DFT results

According to r²SCAN, GaY6S4 (Cmcm) has a N(E_F) of 0.49 per eV per atom.

According to r²SCAN, InNi8Y3 (R3m) has a N(E_F) of 0.72 per eV per atom.